Computed values

compound; case; theory; remark; E_vac − E_VBM [eV]
ordered Al0.125Ga0.875Te0.25Se0.25S0.5; atomically thin sheet; RPBE; doubtful; 5.23